Simulation summary

- Sr-Ag-Bi compound SrAg2Bi2 [P4/nmm], (100) surface plane, thickness t = 4.7 Å: MACE-MPA-0 (machine-learned potential) surface energy 0.4 J/m2
- strontium iridium silicide (SrIrSi) [P4/nmm]: GGA-PBEsol elastic constant C33 24.96 GPa, elastic constant C44 29.60 GPa, Poisson's ratio (Hill average) 0.160, longitudinal speed of sound in a polycrystal 3.595 km/s, transverse speed of sound in a polycrystal 2.288 km/s, elastic Debye temperature 262.9 K
- Ti-Co-Cu compound Ti5Co4Cu [P4/mmm]: GGA-PBEsol density of states within about 0.2 eV of the Fermi level 1.147 states/eV per atom, spin polarisation near the Fermi level 13.48 %, shear modulus (Hill average) 40.87 GPa, Young's modulus (Hill average) 113.1 GPa, elastic constant C11 214.4 GPa, elastic constant C12 164.6 GPa
- molybdenum ruthenium silicide (MoRu3Si2) [P4/mmm]: MS1 density of states within about 0.2 eV of the Fermi level 0.363 states/eV per atom
- AlN [Fm-3m], As substituting for Al, 1 in 27: r²SCAN lattice constant a 4.064 Å, mean distance from the doped site to its 6 nearest neighbours 2.131 Å, change in volume per atom 1.950 %
- Hf2Ti3C2N3 [Imm2], V_C (q = 0) defect (next to 2 Hf and 4 Ti), periodic cell with 50 atoms: HSE12 density of states within about 0.4 eV of the Fermi level 0.245 states/eV per atom
- Ti2AgAl3 [P3m1]: HSE density of states within about 0.4 eV of the Fermi level 0.454 states/eV per atom
- Cd5Se4Te [I-4], (100) surface plane, thickness t = 4.9 Å: GAM electron affinity 4.0 eV